formula & case & functional & remark & core-level Y 3d5/2 binding-energy shift (relative to the substrate's own line) [eV] & initial-state part of the Y 3d5/2 shift (relative to the substrate's own line) [eV] & final-state (screening) part of the Y 3d5/2 shift (relative to the substrate's own line) [eV] \\
\hline
fluorinated bixbyite Y2O3(111) at a bridging F coverage of 3.1 nm⁻² & surface Y atom (bonded to 5 O; 1.1 Å below the surface's top heavy atom; one of 3 alike) & r2SCAN ΔSCF on r2SCAN+rVV10 geometries & its lab check passed, but had no case like this; less sure for a transition metal in a compound & 0.06 & 0.01 & 0.05 \\